## Hf$_6$Ni$_7$Al$_{16}$ (Fm$\bar{3}$m), (100) facet, no spin
r²SCAN results
surface energy: 2.10 J/m2